Simulation summary

formula & system & method & remark & In 1s binding energy shift without final-state effects, relative to the In average in the defect-free film [eV] & initial-state In 1s core-level binding energy shift relative to the same atom in the defect-free structure [eV] \\
\hline
amorphous In-Zn-O with In:Zn = 1:1 & In atom (bonded to 5 O; 3.21 Å from the defect) at interstitial H (charge -1; as H on metal; nearest metals Zn at 1.6 Å, In at 1.9 Å, Zn at 2.2 Å, In at 3.2 Å and In at 3.2 Å) & r2SCAN & not checked against measurements; a learned potential made the glass; usually not the lowest form at this charge; without the cell's charged background, about 0.2 eV higher per unit of positive charge; with the core hole its sign may differ & 0.18 & 0.04 \\